Simulation summary

PBEsol, quasi-harmonic to first order predicts that La2Be2GeSi (space group P63mc) has a mean linear thermal expansivity at room temperature calculated with the PBEsol functional of 9.0 ×10⁻⁶ K⁻¹, an average linear thermal expansion coefficient from 300 to 1000 K calculated with PBEsol of 10.1 ×10⁻⁶ K⁻¹, an average Grüneisen parameter at room temperature (PBEsol) of 1.17, a (∂P/∂T)_V at room temperature from PBEsol of 2.17 MPa/K, an αa at room temperature (PBEsol) of 8 ×10⁻⁶ K⁻¹ and a PBEsol linear thermal expansion coefficient along the b axis at room temperature of 8 ×10⁻⁶ K⁻¹.